(111) face of silicon with every top atom singly terminated by hydrogen and a subsequent HF loading of 0.9 nm⁻², recoil ejection of H from the surface, kick along the outward normal to the H atom, which has 1 H-Si bond to the surface and lies 0.69 Å below the highest atom, 1.15 nm² cell at 0 K | RPBE on r2SCAN geometries (remark: the same calculation in r2SCAN missed its lab check on differences between elements' cohesive energies) | unrelaxed binding energy of H (cost of removal as a neutral atom, all atoms fixed) 3.31 eV
(001) face of monoclinic HfO2, reconstructed while bare and then modified by replacing O with 2 F at 5.7 per nm², recoil ejection of HfF from the surface, kick along the outward normal to the group HfF as a whole, which has 3 Hf-O and 3 Hf-F bonds to the surface and whose Hf lies 1.69 Å below the highest atom, 1.06 nm² cell at 0 K | RPBE on r2SCAN geometries (remark: not checked against measurements) | energy cost of removing a neutral HfF group with both fragment and surface held rigid 18.16 eV